Crystal & Symmetry & System & Theory & Remark & v$_{t}$ (polycrystal) [km s⁻¹] & Debye temperature (elastic) [K] \\
\hline
Ag$_{6}$SrSi$_{2}$ & P4/mmm & on the lattice of CaAg6Si2 & PBEsol & doubtful & 2.305 & 294.8 \\
CuAuRb$_{2}$Se$_{2}$ & C2/m & - & SG4 & - & 1.181 & 121.2 \\